Simulation summary

According to r²SCAN, the (310) surface of Zr4Ir (I4/m) has a work function of 4.06 eV. At the HSE06 level, Al₅As₃Se₃ (Cm) shows a volume of 24.1 Å³ per atom.